Computed values

Mn3Pb [P6_3/mmc, no. 194]
functional: HSE06
magnetic moment per atom: 3.24 μ_B/atom